Formula, Symmetry, System, Functional, Result
TaMo₃Se₈, "P6̄m2, #187", +1.6% biaxial strain in the (0001) plane, PBE+D3(BJ), lattice constant a 3.370 Å; lattice constant c 25.21 Å; crystal density 7.371 g cm⁻³; nearest-neighbor distance averaged over all atoms 2.556 Å; distance from selenium to the closest atom in its first coordination shell 2.546 Å; d_max from Se to its first coordination shell 2.584 Å
Si₂GeN₄, "P2₁/m, #11", -, GGA-PBE, lattice constant a 7.788 Å; cell length b 2.983 Å; lattice constant c 7.819 Å; crystal density 3.888 g cm⁻³; nearest-neighbor distance averaged over all atoms 1.757 Å; conventional unit cell angle β 119.7 °